Calculations on TiCoRuGa (F-43m) with r2SCAN meta-GGA yield an interband contribution to ε2 at 3 eV of 26 and an interband contribution to ε2 at 5 eV of 12.

With r2SCAN meta-GGA, we obtain for LaMgPd2Al (#119) a stiffness coefficient c11 of 110 GPa, a stiffness coefficient c12 of 74.2 GPa, a stiffness coefficient c13 of 76.8 GPa, a stiffness coefficient c33 of 116 GPa, a stiffness coefficient c44 of 22.5 GPa and a stiffness coefficient c66 of 15.2 GPa.

Calculations on palladium diarsenide (#15) with r2SCAN meta-GGA yield a stiffness coefficient c46 of -20.7 GPa.

Calculations on Sr4LaZn5 (P4/mmm) with r2SCAN meta-GGA yield an average volume per atom of 28.7 Å3/atom.